Computed values

| Crystal | Symmetry | System | Functional | Remark | Formation energy [eV] |
|---|---|---|---|---|---|
| Cd3B2O6 | P-1 | neutral B vacancy (site 1 of 2), 44-atom cell, from the pure elements | PBEsol+D3 | doubtful: it includes the strain energy of another functional's geometry | 8.91 |
| monoclinic MgSnFeF6 | #5 | neutral interstitial O (O_{i}), 27-atom host supercell, chemical potentials taken from the elemental phases | r2SCAN+rVV10 | doubtful: it includes the strain energy of another functional's geometry | -2.12 |
| trigonal Ac2O3 | #164 | neutral O self-interstitial (O_{i}), supercell size: 30 atoms, chemical potential limit: Ac-rich | HSE06 hybrid DFT | doubtful: it includes the strain energy of another functional's geometry | 5.92 |
| cubic ZnCd3Se4 | #215 | neutral Zn on the Cd site (Zn_{Cd}), 32-atom host supercell, chemical potentials taken from the elemental phases | r2SCAN meta-GGA | - | -0.11 |
| triclinic Ga3AlN2P2 | #1 | neutral vacancy on the N sublattice (V_{N}) (site 3 of 4), 32-atom host supercell, chemical potentials taken from the elemental phases | r2SCAN meta-GGA | - | 2.31 |
| tetragonal Ag5InF8 | #82 | neutral F self-interstitial (F_{i}), 28-atom host supercell, chemical potentials taken from the elemental phases | SevenNet-0 (machine-learned potential) | - | -0.98 |
| portlandite CaH2O2 | - | neutral vacancy on the Ca sublattice (V_{Ca}), 45-atom host supercell, chemical potentials taken from the elemental phases | optB88-vdW | doubtful: it includes the strain energy of another functional's geometry | 10.54 |
| tetragonal FeNi14Si | #123 | neutral interstitial H (H_{i}), 32-atom host supercell, chemical potentials taken from the elemental phases | r2SCAN+rVV10 | doubtful: it includes the strain energy of another functional's geometry | 0.06 |
| trigonal Zr6PdSn2 | #157 | neutral Sn self-interstitial (Sn_{i}), 27-atom host supercell, chemical potentials taken from the elemental phases | DFT (PBEsol) | - | 1.30 |
| NpPd3 | Pm-3m | neutral Np vacancy, 32-atom cell, Pd-rich | DFT (PBEsol) | - | 0.54 |
| tetragonal MoRu4Al3 | #123 | neutral Al on the Ru site (Al_{Ru}), 32-atom host supercell, chemical potentials taken from the elemental phases | r2SCAN+D3(BJ) | - | 0.91 |
| monoclinic Zn2SnSi2O8 | #12 | neutral Zn on the Si site (Zn_{Si}), 26-atom host supercell, chemical potentials taken from the elemental phases | HSE06 hybrid DFT | doubtful: it includes the strain energy of another functional's geometry | 7.42 |
| tetragonal Ti5Cu3 | #123 | neutral Ti on the Cu site (Ti_{Cu}) (site 2 of 2), supercell size: 32 atoms, chemical potential limit: Cu-rich | DFT-LDA | doubtful: it includes the strain energy of another functional's geometry | 0.47 |
| monoclinic Be2Zn3SSe4 | #8 | neutral vacancy on the Be sublattice (V_{Be}) (next to 2 S and 2 Se), 30-atom host supercell, chemical potentials taken from the elemental phases | SevenNet-l3i5 (machine-learned potential) | - | 3.09 |
| hexagonal Ti7Co3 | #186 | neutral vacancy on the Ti sublattice (V_{Ti}) (site 3 of 3), supercell size: 40 atoms, chemical potential limit: Ti-rich | HSE06 hybrid DFT | doubtful: it includes the strain energy of another functional's geometry | 2.31 |
| hexagonal Y5Sb3 | #193 | neutral vacancy on the Y sublattice (V_{Y}) (8-fold site), supercell size: 32 atoms, chemical potential limit: Sb-rich | r2SCAN meta-GGA | - | -0.88 |
| trigonal Y3Sc3IrTe2 | #157 | neutral interstitial N (N_{i}), 27-atom host supercell, chemical potentials taken from the elemental phases | PET-OMAD-S (machine-learned potential) | - | -2.81 |
| orthorhombic AgTlS | #62 | neutral interstitial Cu (Cu_{i}), 24-atom host supercell, chemical potentials taken from the elemental phases | SevenNet-l3i5 (machine-learned potential) | doubtful: it relaxed to a cell whose proportions differ from the given one's by over 8% | 0.41 |
| orthorhombic Y2ScInN4 | #25 | neutral Sc on the Y site (Sc_{Y}) (site 1 of 2), 32-atom host supercell, chemical potentials taken from the elemental phases | DFT-LDA | doubtful: it includes the strain energy of another functional's geometry | 0.02 |
| Ca6Ag16N | Im-3m | neutral Ca vacancy, 46-atom cell, from the pure elements | r2SCAN meta-GGA | - | 2.01 |
| monoclinic Hg2Zn3Se2Te3 | #8 | neutral interstitial O (O_{i}), 30-atom host supercell, chemical potentials taken from the elemental phases | SevenNet-0 (machine-learned potential) | - | -0.31 |
| orthorhombic TaNb2WSe8 | #44 | neutral W on the Nb site (W_{Nb}), 24-atom host supercell, chemical potentials taken from the elemental phases | HSE06+D3(BJ) | doubtful: it includes the strain energy of another functional's geometry | 1.04 |
| rhombohedral Na5H4F | #166 | neutral H self-interstitial (H_{i}), 30-atom host supercell, chemical potentials taken from the elemental phases | DFT-LDA | doubtful: it includes the strain energy of another functional's geometry | 1.60 |
| triclinic Pd7Cu4In | #2 | neutral Pd on the Cu site (Pd_{Cu}) (next to 3 Cu and 9 Pd), 24-atom host supercell, chemical potentials taken from the elemental phases | DFT (PBEsol) | - | 0.00 |
| rhombohedral Y8SbTe4Se3 | #166 | neutral vacancy on the Y sublattice (V_{Y}) (next to 3 Se and 3 Te), 32-atom host supercell, chemical potentials taken from the elemental phases | HSE06 hybrid DFT | doubtful: it includes the strain energy of another functional's geometry | 0.85 |
| rhombohedral Au3InSnBi | #146 | neutral In on the Bi site (In_{Bi}), 24-atom host supercell, chemical potentials taken from the elemental phases | DFT (PBEsol) | - | -0.17 |
| MgPd4Sb | C2/m | neutral Sb-on-Pd antisite (next to 3 Mg, 7 Pd and 2 Sb), 36-atom cell, from the pure elements | optB88-vdW | doubtful: it includes the strain energy of another functional's geometry | 1.44 |
| orthorhombic PtNi3 | #65 | neutral interstitial H (H_{i}), supercell size: 32 atoms, chemical potential limit: Ni-rich | GAM | doubtful: it includes the strain energy of another functional's geometry | 0.48 |
| triclinic CdHgC4N4S4 | #1 | neutral C self-interstitial (C_{i}), 28-atom host supercell, chemical potentials taken from the elemental phases | DFT-LDA | doubtful: it includes the strain energy of another functional's geometry | 2.63 |
| InGeBr3 | P-1 | neutral Ge vacancy, 30-atom cell, from the pure elements | HSE06 hybrid DFT | doubtful: it includes the strain energy of another functional's geometry | -0.63 |
| ScHf2TaC4 | P2/m | neutral Hf vacancy (site 1 of 2), 32-atom cell, from the pure elements | OFR2 | doubtful: it includes the strain energy of another functional's geometry | 8.83 |
| tetragonal Ge3Si2 | #119 | neutral vacancy on the Si sublattice (V_{Si}) (site 1 of 2), supercell size: 30 atoms, chemical potential limit: Ge-rich | DFT (PBEsol) | - | 2.63 |